At the hybrid DFT (HSE06) level, ZnTe (zinc telluride) (P6_422) shows an a-axis lattice constant of 4.312 angstrom, a unit cell dimension c of 9.725 angstrom, a D_calc of 6.138 g cm⁻³, an average nearest-neighbor distance of 2.697 angstrom, a shortest Te–X distance (X in the first shell) of 2.697 angstrom and a d_max from Te to its first coordination shell of 2.697 angstrom. As measured, ZnTe (zincblende, F-43m) has a density of 5.7 g/cm³.